Simulation summary

According to DFT (r2SCAN), MgZnSn2O6 in Imm2 has an E_f of -1.74 eV per atom.
At the M05-2X level, tetragonal CuAgHgSnS4 in I-4, #82 shows a computed E_gap of 3.20 eV.